TiS2 [Pnma, orthorhombic] by r²SCAN+rVV10 -> Wulff-averaged surface energy 0.39 J/m², relative area of the most exposed facet family in the Wulff construction 58 %, degree of flatness of the equilibrium particle shape 2.65, Wulff shape elongation 1.24, sphericity of the Wulff shape 0.73, 5 nm particle formation energy -1.432 eV atom⁻¹
KSc5S6 [P-3m1, trigonal] by DFT (r2SCAN) -> modulus of elasticity in shear 48 GPa, Young's modulus E 121 GPa